Calculated properties

bare NiSi(010), in the setting Pnma, whose b is the shortest axis, Si atom (bonded to 2 H and 2 N, and to 2 Ni of the surface) of intact adsorbed SiH2(NMe2)2, coverage 0.89 per nm² | RPBE ΔSCF on r2SCAN+rVV10 geometries (remark: not checked against measurements; the thin slab distorts; the surface is metastable, as it has a lower form) | core-level Si 2p3/2 binding-energy shift (relative to Si bonded to 2 H and 2 N in gaseous SiH2(NMe2)2, after adding the adsorbate-free surface's work function) -0.61 eV
gas-phase reaction ScCl2(NHtBu) → ScCl2 + NHtBu | a collision-limit estimate on ωB97M(2)//PBE0-D3(BJ) (remark: not checked against measurements) | common logarithm of an upper bound on the high-pressure-limit rate constant in s⁻¹ at 200 °C -25.4 | common logarithm of an upper bound on the high-pressure-limit rate constant in s⁻¹ at 300 °C -17.5 | common logarithm of an upper bound on the high-pressure-limit rate constant in s⁻¹ at 400 °C -12.0
amorphous In-Zn oxide (In:Zn = 1:1), Zn atom (bonded to 4 O; 3.51 Å from the defect) at interstitial H (charge -1; as a hydroxyl; nearest metals In at 2.6 Å, Zn at 2.6 Å, In at 2.6 Å, Zn at 2.7 Å and In at 2.9 Å) | HSE06 on r2SCAN geometries (remark: such values missed their lab check; a learned potential made the glass; it may ionize in a larger cell; metals trap two of the electrons, and in HSE06 such forms are almost never as stable as charge +1) | ⁶⁷Zn NQCC (C_Q) 11.4 MHz
bare IrO2(110), etch step *Ir + *OH + HCl(g) → *Ir-Cl + H2O(g) (HCl turning OH into H2O; once the site has reacted with 1 HCl), 1.20 nm² cell | rev-vdW-DF2//r2SCAN+rVV10 (remark: not checked against measurements) | minimum ΔE<sub>rxn</sub> over the sites sampled (separated reactants → separated products) -0.22 eV | reaction energy from the separated reactants to the adsorbed products, before desorption -1.59 eV
C on Si's site near the interface of SiO2 on the polar faces of 4H-SiC, 1.4 Å into the 4H-SiC from interface 2, the C face, (000-1), of 4H-SiC against SiO2, at a site bonded to 4 C | HSE (remark: one site in one model; one charge is only metastable; this method missed its lab check) | (0/-1) charge transition level above the a-SiO<sub>2</sub> VBM 6.00 eV | thermodynamic transition level (0/-1), energy below the conduction band minimum of amorphous SiO<sub>2</sub> 1.47 eV
isolated system of one neutral phosphorus atom and one neutral argon atom, energies in the center-of-mass system, collision at zero impact parameter, lowest state found | scalar-relativistic r2SCAN (remark: not checked against measurements) | distance of closest approach r<sub>0</sub> at E = 1000 eV 0.4337 Å | distance of closest approach r<sub>0</sub> at E = 3000 eV 0.2696 Å
NH<sub>3</sub>* decomposition to NH<sub>2</sub>* and H* on the (0001) face of ruthenium carrying 1.9 acetylacetonate groups per square nanometer, 1.59 nm² cell, acac: acetylacetonate | rev-vdW-DF2 (remark: this method missed its lab check on clean surfaces' barriers; the barrier may be too high, as the path starts above the reactants' lowest state) | E<sub>TS</sub> − E<sub>IS</sub>, with the adsorbed reactant as initial state 1.76 eV | activation barrier for the back reaction starting from separately adsorbed products 1.46 eV
interstitial O near the interface of amorphous Al2O3 on amorphous InGaZnO4, 2.3 Å into the amorphous Al2O3 from interface 1, bonded to 1 Al + 1 In + 1 O at charge +1, bonded to 2 Al + 1 In at charge -2 | HSE (remark: one site in one model; a metastable level; includes a wider rearrangement of the stack; the defect moves or rebonds away from this site; not converged with the cell's size; this method missed its lab check) | (-1/-2) charge transition level above the a-InGaZnO<sub>4</sub> VBM 1.41 eV | thermodynamic transition level (-1/-2), energy below the conduction band minimum of amorphous InGaZnO<sub>4</sub> 1.21 eV | (-1/-2) charge transition level above the a-Al<sub>2</sub>O<sub>3</sub> VBM 1.10 eV | thermodynamic transition level (-1/-2), energy below the conduction band minimum of amorphous Al<sub>2</sub>O<sub>3</sub> 4.34 eV
intact Si–O bond near the amorphous HfO<sub>2</sub>/amorphous SiO<sub>2</sub> interface, 1.3 Å into the amorphous SiO2 from interface 1, total charge 0, reaction: Si-O + H2O → Si-OH + H-O | HSE (remark: one path at one site in one model; not checked against measurements) | activation energy of the forward reaction 3.81 eV | reverse barrier 1.00 eV | reaction energy ΔE<sub>r</sub> (E<sub>FS</sub> − E<sub>IS</sub>) 2.81 eV
Cu<sub>2</sub>O(100) with bridging OH at an areal density of 5.6/nm², standing in for copper's native oxide, H2O adsorbed on a full inhibitor layer of aniline (bound by aniline + OH* → C6H6N* + H2O; 4.2 per nm²), 1.43 nm² surface unit cell | r2SCAN+rVV10 | supercell dipole moment change due to adsorption, positive when the positive end points to the vacuum 0.11 e Å | zero-point energy (ZPE) contribution to the adsorption energy 0.09 eV | harmonic adsorption entropy at 250 °C and 1 bar -141 J/(mol K)
otherwise bare InP(001)(2×4) mixed-dimer surface, reaction CH3* + H* → CH4(g) (recombinative desorption) at the two atoms of one dimer (In-CH3 and P-H), surface cell area 2.77 nm² | r2SCAN+rVV10 | transition-state Bader charge of the reacting In atom 0.57 e | transition-state Bader charge of the reacting P atom -0.81 e | transition-state Bader charge of the reacting H atom 0.11 e | transition-state Bader charge of the reacting C atom -0.38 e
OH-terminated amorphous SiO<sub>2</sub> (4.1 OH nm⁻²), reaction CF3C2H4SH → C3H4F3S* + H* (by S-H scission, opening one of the surface's Si-O bonds), 1.45 nm² surface unit cell | ωB97M-V//r2SCAN+rVV10 (remark: not checked against measurements; one patch of a glass that a learned potential made; the slab has a lower form) | reaction energy from the separated reactants to the adsorbed products -0.48 eV
antipolar Pbca ZrO<sub>2</sub> co-doped with 12.5% Gd and 6.25% Ge on the cation sublattice and charge-compensated by 3.12% vacancies on the O sublattice, cell and ions relaxed to zero stress, single Zr<sub>26</sub>Gd<sub>4</sub>Ge<sub>2</sub>O<sub>62</sub> SQS cell | r2SCAN+rVV10 | effective CN of Gd 7.0 | average bond length of Gd 2.317 Å | effective CN of Zr 6.5 | average bond length of Zr 2.141 Å | effective CN of Ge 4.9 | average bond length of Ge 1.858 Å
clean Pt(111), reaction Mo(PhEt)2 → Mo(PhEt)* + PhEt* (Mo(PhEt)2 = bis(ethylbenzene)molybdenum), surface cell area 1.07 nm², p = 10 Pa | transition-state theory on rev-vdW-DF2//r2SCAN+rVV10 (remark: this method missed its lab check on sticking probabilities; from a constrained structure, not a true saddle; its electronic state is in doubt; with estimated vibrations) | log10 of the rate constant of the reverse reaction in s⁻¹ at 250 °C 0.8
Rh adatom on a free-standing 1H-MoS<sub>2</sub> monolayer with a nearest-neighbour S divacancy in the top layer | HSE06+rVV10 on r2SCAN+rVV10 geometries (remark: the same calculation in r2SCAN+rVV10 missed its lab check) | depth of the deepest binding site below the free-atom energy (positive if bound) 4.55 eV | transition-state energy relative to the isolated atom, for passage through the sheet -1.15 eV | ΔE at the most stable site, relative to an adatom on the defect-free sheet -1.91 eV | energy relative to an adatom on the pristine sheet at the transition state for passing through 1.50 eV
milotaite (PdSbSe), DFT-r2SCAN optimised crystal structure | LAK | G/A (ballistic) across (001) 0.263 ×10¹⁵ S/m² | G/A (ballistic) across (110) 0.251 ×10¹⁵ S/m² | G/A (ballistic) across (111) 0.250 ×10¹⁵ S/m²
baddeleyite-type HfO<sub>2</sub>, As<sub>Hf</sub> center, μ<sub>tot</sub>(q = 0) = 1 μB, μ<sub>tot</sub>(q = -1) = 0 μB | HISS + one-dimensional multiphonon theory with HSE06 coupling (remark: one charge is never the lowest (negative U); the host also self-traps holes; other routes probably dominate; near or past the s-wave limit, so it only shows fast capture; such values missed their lab check badly, and real capture can be far faster) | direct multiphonon hole capture cross-section at room temperature, charge state -1 7.2e-18 cm²
amorphous In-Ga-Zn oxide (In:Ga:Zn = 1:3:2), O atom (bonded to 3 Ga and 1 Zn at 1.90 to 2.04 Å), defect-free, quenched sample 1 | LAK on r2SCAN geometries (remark: such values missed their lab check; a learned potential made the glass) | nuclear quadrupole coupling constant C_Q of ¹⁷O -1.08 MHz
interstitial H in amorphous InGaZnO4 of low density (4.75 g/cm³), mean over sites | HISS (remark: a learned potential made the glass; not checked against measurements; leaves out levels buried in the valence band, so may be too shallow; some of its traps are shallow in r2SCAN, and may ionise in a larger cell) | filled Kohn-Sham defect level relative to the conduction band minimum (charge -1, as a hydroxyl beside two trapped electrons) -1.35 eV
YCoAl2 in Cmcm, r2SCAN structure, axes a < c < b | LAK + Boltzmann transport with a constant mean free path (remark: the same calculation in r2SCAN missed its lab check) | Hall carrier concentration n<sub>H</sub> at 295 K (from the magnitude of the mean R<sub>H</sub>) 6.15 ×10²² cm⁻³ | Hall mobility μ<sub>H</sub> at 295 K per nanometer of mean free path 0.747 cm²/(V s)
first intermediate in the aqueous oxidation of the Si-Si bond of Si(GeH3)(SiH3)(OH)-SiH3 (a cluster model of SiGe) by peracetic acid, 3 further explicit waters, etchant at 1 mol/L, multistep oxidation; at this point: adduct | B3LYP-D4/C-PCM | Si(central)–Si(leaving) bond length 2.360 Å
IrF<sub>6</sub> in Pnma | RPBE//rev-vdW-DF2 (remark: open d shells are described poorly without a U; only collinear orders in a small cell were searched) | net magnetisation per formula unit 0.00 μB | max. atomic moment 1.64 μB
silicon dangling bond backed by two Si and one O near the interface of SiO<sub>2</sub> on Si<sub>0.75</sub>Ge<sub>0.25</sub>(001) biaxially strained to Si, 0.7 Å into the Si0.75Ge0.25 from interface 2, total charge 0, reaction: Si• + H2O → Si-OH + H | LC-ωPBE (remark: one path at one site in one model; the released atom ends up bonded, not free; an end point may not be fully relaxed; the path dips below its start; not checked against measurements) | initial-state energy on the reaction path, measured from the bare neutral dangling bond and isolated H<sub>2</sub>O 1.03 eV
Ti_5 cluster adsorbed on Ti(0001), most stable cluster geometry obtained, surface reaction not included | GGA-PBEsol (remark: the same calculation in r2SCAN+rVV10 missed its lab check; the program warned about an electronic state; the slab's magnetism may be an artefact) | −E<sub>form</sub> per atom of the adsorbed cluster, relative to isolated adatoms (positive = stable) 0.41 eV | E_(N−1) + E<sub>1</sub> − E<sub>N</sub> (adsorbed clusters and isolated adatom) 0.59 eV | energy per atom relative to the bulk metal 0.32 eV | cohesive energy per atom of the adsorbed cluster, including its bonding to the surface, vs. free atoms (positive = bound) 5.50 eV | fragmentation energy into adsorbed clusters of 3 and 2 atoms 0.59 eV